Simulation summary

Formula, Space group, Case, Theory, Volume [Å³/atom]
BaFe2HfO6, R3, +2% biaxial strain in the (10-10) plane, DFT-PBE, 13.0